{"compound": "ZrSnGeSi3N8", "space_group": "R3m, rhombohedral", "system": "-1.2% uniaxial strain along [0001]", "method": "PBEsol", "directionally averaged hole effective mass (harmonic mean) [m0]": 0.705, "energy relative to the unstrained structure [meV per atom]": 1.722, "uniaxial stress (tension positive) [GPa]": -4.361}
{"compound": "CdSc2Te4", "space_group": "I-4, tetragonal", "method": "LDA", "directionally averaged hole effective mass (harmonic mean) [m0]": 1.583}
{"compound": "Sb2Te3 (antimony telluride)", "space_group": "Pnma, orthorhombic", "system": "+2.4% uniaxial strain along [001], other dimensions held", "method": "optB88-vdW", "remark": "doubtful", "directionally averaged hole effective mass (harmonic mean) [m0]": 1.703, "experiment": "unstrained Sb2Te3 (R-3m): hole mass 0.34 m_e (lower valence band, pocket principal axis m2)"}
{"compound": "InGa3O6", "space_group": "Cm", "system": "-2% biaxial strain in the (010) plane", "method": "r2SCAN", "remark": "doubtful", "directionally averaged hole effective mass (harmonic mean) [m0]": 1.337}
{"compound": "Li5PO", "space_group": "F-43m, cubic", "method": "PBE+D3(BJ)", "directionally averaged hole effective mass (harmonic mean) [m0]": 0.284}
{"compound": "Al4PAs2Sb", "space_group": "Pmm2, orthorhombic", "system": "+3% biaxial strain in the (001) plane, other dimensions held", "method": "PBEsol", "remark": "doubtful", "directionally averaged hole effective mass (harmonic mean) [m0]": 0.379}
{"compound": "MgZnHfSe4", "space_group": "C2/m", "method": "PBE", "directionally averaged hole effective mass (harmonic mean) [m0]": 0.367}
{"compound": "HfZr2SiO8", "space_group": "Cm, monoclinic", "method": "WC", "remark": "doubtful", "directionally averaged hole effective mass (harmonic mean) [m0]": 5.686}